First-principles data

| Crystal | Symmetry | System | Functional | Remark | Result |
|---|---|---|---|---|---|
| B4 Ga3 P7 | #119 | (100) plane strained biaxially by -3%, remaining dimensions unchanged | HISS | - | theoretical band gap E<sub>g</sub> 0.90 eV |
| Ge1 Ni10 Si1 | #2 | - | DFT-HSE06 | doubtful | mean atomic volume 11.1 A^3/atom |
| SrBiAsO6 | P312 | +2.4% biaxial strain in the (0001) plane, other dimensions held | DFT-PBEsol | - | theoretical minimum direct band gap 1.478 eV |
| Hf4 Sc1 Ti1 | #38 | biaxially strained by +2.4% in the (100) plane | PET-OMat-S (machine-learned potential) | without LO-TO splitting | top zone-centre optical mode 197 1/cm |